Calculated properties

PET-MAD predicts that the (1 3 1) surface plane of GaGeLaNi [Cmcm] has a MLIP transition-state energy for H2 dissociation on MLIP-relaxed structures of -0.51 eV, a non-dissociative H2 adsorption energy for structures optimised and evaluated with a machine-learning interatomic potential of -0.58 eV and a MLIP energy of adjacent coadsorbed H2 fragments (MLIP-relaxed structures) of -1.12 eV.
DFT-r2SCAN gives Ag2MoO4 [Fd-3m] a mass density of 6.21 g/cm3, a decomposition energy ΔEd (compound minus competing phases) of -25 meV atom⁻¹ and an E_coh of 4.56 eV/atom. Measurements on Ag2MoO4 (Fd-3m) find a density of 6.18 g/cm³ (cubic, 298 K).
r2SCAN+rVV10 gives Cl3ILa4O4 [P4mm] an E_form of -3.45 eV/atom.
HSE (33% exact exchange) defect energies with PBEsol corrections in mass action gives beryllium-doped GaAs with a dopant concentration of 10^18.5 cm⁻³, grown at 600 °C and anion share 0.5 a log₁₀ of the hole density in cm⁻³ of 18.50.
DFT-r2SCAN predicts that LiRu4Sb2Sc [R-3m] has a mass density of 9.52 g/cm3, an E_coh of 4.86 eV/atom and a D(EF) of 0.437 per eV per atom.
r2SCAN+rVV10 gives La3InCl3 [Pm-3m] a surface energy γ of the lowest-energy face in its most stable termination of 0.44 J/m² and an electron work function for the energetically most favorable surface orientation and termination of 2.09 eV.
DFT-r2SCAN predicts that Ag3Cl6Rh [P2_1/c] has an E_form of -0.72 eV/atom.
DFT-PBE gives BaCaSn2 [Pmmn] a mean atomic volume of 35.4 Å³ per atom.
DFT-r2SCAN gives PdPtCu [P3m1] a mass density of 14.39 g/cm3, a decomposition energy ΔEd (compound minus competing phases) of 26 meV atom⁻¹, an E_coh of 4.66 eV/atom and a D(EF) of 1.05 per eV per atom.
r2SCAN+U+rVV10 gives Cl12Fe12HgO13 [P-1] (remark: the magnetic order is undecided) a maximum magnetic moment on an individual atom of 3.93 Bohr magnetons, a net magnetization of 0.16 T and an energy of the lowest non-ferromagnetic order relative to the ferromagnetic state of -96 meV per magnetic atom.
DFT-PBE predicts that the (0 0 1) surface plane of Lu2NiSi [Amm2] (spin-paired calculation) has a surface formation energy of 0.96 J/m².
r2SCAN+rVV10 predicts that the (1 3 1) surface plane of KCaI3 (potassium calcium triiodide) [Cmcm] has a surface formation energy of 0.29 J/m².
HSE (32% exact exchange) with Kumagai-Oba charge correction gives Al31Ga17N48:Se a (+/−) level depth of 0.0280 eV, an effective correlation energy U_eff of 0.0863 eV and an E_opt of 0.928 eV.
r2SCAN+rVV10 predicts that ClK3O [Pnma] has a mean atomic volume of 26.1 Å³ per atom.
DFT-r2SCAN predicts that B16HV12 [Cmm2] has a mean atomic volume of 8.2 Å³ per atom.
DFT-PBE gives IrLa2 [I4/mcm] an E_form of -0.49 eV/atom.
VASP (PBE, k-mesh) predicts that the NV⁻ centre (cap: 3 × Sn) in (−2, −2, +2)%-strained 3C-SiC has a zero-phonon transition energy of 0.9433 eV, a 1/Γ_rad of 114 ns and a Stark dipole moment along z of 1.71 D.
r2SCAN+rVV10 predicts that AgScTiS4 [Imma] has an E_form of -1.47 eV/atom.
DFT-PBEsol predicts that PuNiSi3 [I4mm] has an energy to promote an f electron to empty band states (Hubbard-I limit) of 1.8 eV.
HSE (33% exact exchange) defect energies in mass action predicts that zinc-doped GaSb with a dopant concentration of 10^19 cm⁻³, grown at 450 °C and anion share 0.5 (remark: an upper limit) has a log₁₀ of the concentration of compensating charges in cm⁻³ of 12.
DFT-r2SCAN predicts that H_i in AcAl6Ba [P4/nmm] has a binding energy (BE) of one additional H atom of 0.72 eV, a relaxation volume Ω_rel of an interstitial hydrogen atom of -1.8 Å3 and a difference in total cell magnetic moment (with minus without one interstitial H atom) of -1.42 Bohr magnetons.
DFT-r2SCAN predicts that F4S2Sm2Sr [I4/mmm] (remark: 4f moments left out) has a net magnetization of 0.00 μB/atom.
DFT-r2SCAN gives Ag2O5Si2 [Pc] a mass density of 4.61 g/cm3 and an E_coh of 5.28 eV/atom.
Our DFT code (PBEsol) predicts that ZrO2: monoclinic ZrO2 with 1 C added and 3 O removed, in charge state −1, structure 0b9bea has an E − E_start of -0.77 eV.